Simulation summary

- a-InZnO (In:Zn = 5:1), In atom (bonded to 5 O; 3.18 Å from the defect) at an O vacancy holding one H (charge -1; as H on metal; the missing O was bonded to 3 In; nearest metals In at 1.7 Å, In at 1.9 Å, In at 2.3 Å, Zn at 3.0 Å and In at 3.8 Å): LAK on r2SCAN geometries (remark: such values missed their lab check, which had only other elements; a learned potential made the glass; it may ionize in a larger cell; metals trap two of the electrons, and in HSE06 such forms are almost never as stable as charge +1) ¹¹⁵In NMR quadrupolar coupling parameter C_Q 235 MHz
- a-In–Ga–Zn–O with cation ratio In:Ga:Zn = 2:1:3, In atom (bonded to 5 O; 3.93 Å from the defect) at an O vacancy (charge 0; the missing O was bonded to 3 In and 1 Zn; nearest metals Zn at 1.9 Å, In at 1.9 Å, In at 2.1 Å, In at 2.3 Å and Ga at 3.3 Å): LAK on r2SCAN geometries (remark: such values missed their lab check, which had only other elements; a learned potential made the glass) ¹¹⁵In NMR quadrupolar coupling parameter C_Q 243 MHz
- a-InZnO (In:Zn = 1:2), In atom (bonded to 5 O; 3.25 Å from the defect) at an O vacancy holding two H (charge +2; as one H on metal and a hydroxyl; the missing O was bonded to 1 In and 3 Zn; nearest metals Zn at 1.7 Å, In at 1.9 Å, Zn at 2.2 Å, Zn at 2.7 Å and In at 3.3 Å): LAK on r2SCAN geometries (remark: such values missed their lab check, which had only other elements; a learned potential made the glass) ¹¹⁵In NMR quadrupolar coupling parameter C_Q 282 MHz
- a-In–Ga–Zn–O with cation ratio In:Ga:Zn = 1:4:1, In atom (neighbours O at 2.18, 2.20, 2.21, 2.26 and 2.47 Å; H at 1.78 Å; nearest metal Zn at 3.24 Å; 1.78 Å from the defect) at an O vacancy holding two H (charge 0; as two H on metals; the missing O was bonded to 1 In, 1 Ga and 1 Zn; nearest metals Zn at 2.1 Å, Ga at 2.2 Å, In at 2.6 Å, Ga at 2.8 Å and Zn at 3.1 Å): LAK on r2SCAN geometries (remark: such values missed their lab check, which had only other elements; a learned potential made the glass) ¹¹⁵In NMR quadrupolar coupling parameter C_Q -321 MHz, asymmetry parameter η of the electric field gradient tensor 0.50
- a-InZnO (In:Zn = 2:1), In atom (bonded to 5 O and 1 H; to 6 O without the defect; 2.26 Å from the defect) at an O vacancy holding two H (charge 0; as two H on metals; the missing O was bonded to 4 In; nearest metals In at 2.1 Å, In at 2.3 Å, In at 2.4 Å, In at 2.8 Å and Zn at 3.7 Å): r²SCAN (remark: such values missed their lab check, which had only other elements; a learned potential made the glass) ¹¹⁵In NMR quadrupolar coupling parameter C_Q -150 MHz, asymmetry parameter η of the electric field gradient tensor 0.42
- amorphous In-Ga-Zn oxide (In:Ga:Zn = 3:2:1), In atom (bonded to 6 O; 2.67 Å from the defect) at interstitial H (charge +1; as a hydroxyl; nearest metals Ga at 2.4 Å, Zn at 2.4 Å, Zn at 2.6 Å, In at 2.6 Å and In at 2.7 Å): HSE06 on r2SCAN geometries (remark: such values missed their lab check, which had only other elements; a learned potential made the glass) ¹¹⁵In NMR quadrupolar coupling parameter C_Q 268 MHz
- a-In–Ga–Zn–O with cation ratio In:Ga:Zn = 10:1:1, In atom (bonded to 5 O at 2.02 to 2.18 Å), defect-free, quenched sample 5: LAK on r2SCAN geometries (remark: such values missed their lab check, which had only other elements; a learned potential made the glass) ¹¹⁵In NMR quadrupolar coupling parameter C_Q -154 MHz
- a-InGaO (In:Ga = 1:2), In atom (bonded to 5 O at 2.09 to 2.24 Å), defect-free, quenched sample 5: r2SCAN with semicore states (remark: such values missed their lab check, which had only other elements; a learned potential made the glass) ¹¹⁵In NMR quadrupolar coupling parameter C_Q 357 MHz
- a-In–Ga–Zn–O with cation ratio In:Ga:Zn = 2:1:1, In atom (bonded to 7 O; to 6 O without the defect; 2.98 Å from the defect) at an O vacancy with one H 2.1 Å away (charge -1; as H on metal; the missing O was bonded to 2 Ga and 1 Zn; the metals nearest to the vacant site are Ga at 1.6 Å, Zn at 1.9 Å, Ga at 1.9 Å, Ga at 2.7 Å and Zn at 3.4 Å): r²SCAN (remark: such values missed their lab check, which had only other elements; a learned potential made the glass; it may ionize in a larger cell; metals trap two of the electrons, and in HSE06 such forms are almost never as stable as charge +1) ¹¹⁵In NMR quadrupolar coupling parameter C_Q -190 MHz, asymmetry parameter η of the electric field gradient tensor 0.62
- a-InGaO (In:Ga = 2:1), In atom (bonded to 6 O; 3.26 Å from the defect) at interstitial H (charge +1; as a hydroxyl; nearest metals In at 2.5 Å, In at 2.7 Å, In at 2.7 Å, In at 2.8 Å and In at 2.9 Å): HSE06 on r2SCAN geometries (remark: such values missed their lab check, which had only other elements; a learned potential made the glass) ¹¹⁵In NMR quadrupolar coupling parameter C_Q 220 MHz
- a-In–Ga–Zn–O with cation ratio In:Ga:Zn = 3:1:2, In atom (bonded to 5 O; to 6 O without the defect; 2.29 Å from the defect) at an O vacancy holding one H (charge +1; as H on metal; the missing O was bonded to 3 In and 1 Ga; nearest metals Ga at 1.9 Å, In at 2.2 Å, In at 2.3 Å, In at 2.7 Å and Zn at 3.0 Å): HSE06 on r2SCAN geometries (remark: such values missed their lab check, which had only other elements; a learned potential made the glass) ¹¹⁵In NMR quadrupolar coupling parameter C_Q 96 MHz
- a-In–Ga–Zn–O with cation ratio In:Ga:Zn = 1:2:1, In atom (bonded to 6 O; 2.74 Å from the defect) at interstitial H (charge -1; as a hydroxyl; nearest metals In at 2.5 Å, Zn at 2.6 Å, In at 2.7 Å, In at 2.7 Å and Zn at 2.8 Å): r²SCAN (remark: such values missed their lab check, which had only other elements; a learned potential made the glass; it may ionize in a larger cell; metals trap two of the electrons, and in HSE06 such forms are almost never as stable as charge +1; includes a lasting rearrangement of the glass) ¹¹⁵In NMR quadrupolar coupling parameter C_Q 94 MHz, asymmetry parameter η of the electric field gradient tensor 0.82
- amorphous InGaZnO4 with a low mass density of 5.24 g cm⁻³, In atom (bonded to 5 O; 2.84 Å from the defect) at interstitial H (charge +1; as a hydroxyl; nearest metals Zn at 2.4 Å, Zn at 2.4 Å, Zn at 2.7 Å, In at 2.8 Å and Ga at 2.9 Å): HSE06 on r2SCAN geometries (remark: such values missed their lab check, which had only other elements; a learned potential made the glass; includes a lasting rearrangement of the glass) ¹¹⁵In NMR quadrupolar coupling parameter C_Q 147 MHz
- a-InGaO (In:Ga = 1:1), In atom (bonded to 5 O at 2.07 to 2.32 Å), defect-free, quenched sample 6: LAK on r2SCAN geometries (remark: such values missed their lab check, which had only other elements; a learned potential made the glass) ¹¹⁵In NMR quadrupolar coupling parameter C_Q 275 MHz
- a-InZnO (In:Zn = 1:1), In atom (bonded to 5 O at 2.08 to 2.20 Å), defect-free, quenched sample 7: LAK on r2SCAN geometries (remark: such values missed their lab check, which had only other elements; a learned potential made the glass) ¹¹⁵In NMR quadrupolar coupling parameter C_Q 285 MHz
- a-In–Ga–Zn–O with cation ratio In:Ga:Zn = 5:1:3, In atom (bonded to 6 O; 3.61 Å from the defect) at an O vacancy holding one H (charge -1; as H on metal; the missing O was bonded to 1 In, 1 Ga and 1 Zn; nearest metals Zn at 1.5 Å, In at 2.1 Å, Ga at 2.5 Å, Zn at 3.3 Å and Zn at 3.4 Å): r²SCAN (remark: such values missed their lab check, which had only other elements; a learned potential made the glass; it may ionize in a larger cell; metals trap two of the electrons, and in HSE06 such forms are almost never as stable as charge +1; the sign means little, as η is near 1) ¹¹⁵In NMR quadrupolar coupling parameter C_Q 119 MHz, asymmetry parameter η of the electric field gradient tensor 0.95
- glassy In2O3, In atom (bonded to 6 O; 2.99 Å from the defect) at interstitial H (charge +1; as a hydroxyl; nearest metals In at 2.5 Å, In at 2.6 Å, In at 2.7 Å, In at 2.8 Å and In at 3.0 Å): r²SCAN (remark: such values missed their lab check, which had only other elements; a learned potential made the glass) ¹¹⁵In NMR quadrupolar coupling parameter C_Q -235 MHz, asymmetry parameter η of the electric field gradient tensor 0.52
- a-In–Ga–Zn–O with cation ratio In:Ga:Zn = 3:1:1, In atom (with a share of the trapped electrons; neighbours O at 2.15, 2.18, 2.23, 2.53 and 2.65 Å; nearest metal Zn at 3.13 Å; 1.75 Å from the defect) at an O vacancy (charge 0; the missing O was bonded to 2 In and 2 Zn; nearest metals In at 1.6 Å, In at 1.8 Å, Zn at 2.3 Å, Zn at 2.5 Å and Zn at 3.2 Å): HSE06 on r2SCAN geometries (remark: such values missed their lab check, which had only other elements; a learned potential made the glass; includes a lasting rearrangement of the glass) ¹¹⁵In NMR quadrupolar coupling parameter C_Q -214 MHz, asymmetry parameter η of the electric field gradient tensor 0.06
- a-In–Ga–Zn–O with cation ratio In:Ga:Zn = 2:3:1, In atom (bonded to 6 O; 3.77 Å from the defect) at interstitial H (charge +1; as a hydroxyl; nearest metals Ga at 2.4 Å, Ga at 2.7 Å, Ga at 2.7 Å, Ga at 3.4 Å and In at 3.5 Å): HSE06 on r2SCAN geometries (remark: such values missed their lab check, which had only other elements; a learned potential made the glass) ¹¹⁵In NMR quadrupolar coupling parameter C_Q -317 MHz
- a-InZnO (In:Zn = 1:3), In atom (bonded to 4 O; 3.84 Å from the defect) at an O vacancy (charge +2; the missing O was bonded to 4 Zn; nearest metals Zn at 1.8 Å, Zn at 1.9 Å, Zn at 2.0 Å, Zn at 2.1 Å and Zn at 3.0 Å): HSE06 on r2SCAN geometries (remark: such values missed their lab check, which had only other elements; a learned potential made the glass) ¹¹⁵In NMR quadrupolar coupling parameter C_Q 211 MHz
- a-In–Ga–Zn–O with cation ratio In:Ga:Zn = 5:1:6, In atom (bonded to 5 O; 3.18 Å from the defect) at an O vacancy holding one H (charge -1; as H on metal; the missing O was bonded to 3 In and 1 Zn; nearest metals Zn at 1.7 Å, In at 1.9 Å, In at 2.7 Å, Zn at 3.1 Å and In at 3.2 Å): LAK on r2SCAN geometries (remark: such values missed their lab check, which had only other elements; a learned potential made the glass; metals trap two of the electrons, and in HSE06 such forms are almost never as stable as charge +1) ¹¹⁵In NMR quadrupolar coupling parameter C_Q -184 MHz